First-principles data

Ba2In2Bi2P in C2/m, (010) facet, 10.8-Å-thick slab / r²SCAN / work function 3.5 eV
AuBi in Fm-3m, (110) facet, 6.2-Å-thick slab / HISS+SOC (remark: doubtful: the k-mesh, or the interpolation on it, may be too coarse) / work function 4.3 eV